Calculated properties

compound  symmetry  case  method  surface energy [J/m²]
Hf₂Ni₃Al₅ (021)  Cmc2₁  non-spin-polarized  r2SCAN  2.03
Mg₃RhSn (130)  Cmcm  -  PBEsol  0.96
SrCa₃Ni₄(SO₄)₈ (101̄)  C2  -  r2SCAN+U  0.71
orthorhombic MnNiSi (101)  -  -  r2SCAN  1.91
tetragonal TiIr (112)  -  -  r2SCAN  2.12
Hg₂SnSiP₄ (103)  I4̄  -  r2SCAN+rVV10  0.82
CsHgSbSe3  Cmc21  (102) surface  r2SCAN+rVV10  0.33
HoPO4  P21/c  (100) surface  r2SCAN  0.77
MnFe2B4  Immm  (110) surface  r2SCAN  2.05
L10 MnPd (101)  -  -  r2SCAN  1.58
RhSnS (001)  P2₁/c  -  r2SCAN+rVV10  1.17
Sc4SbS2  Cmcm  (131) surface  r2SCAN  0.98
Cu16Hg7RhSi8Te24S8  Cm  (111) surface  r2SCAN+rVV10  0.48
KBaGdMo₃O₁₂ (221)  C2  -  r2SCAN  0.55
ordered Mg₀.₇₅Cd₀.₂₅Te (100)  P4̄3m  -  r2SCAN  0.52
Fe₅Co₆Al (101)  Immm  -  RPBE  2.31